DFT results

Q: What does r²SCAN give for a gadolinium-for-hafnium substitution in ordered Hf₀.₅Zr₀.₅O₂ (space group P1̄) (alloy with an ordered atomic arrangement) (remark: this charge state isn't settled)?
A: The Bader charge of the Gd atom (defect charge +1) is 2.19 e.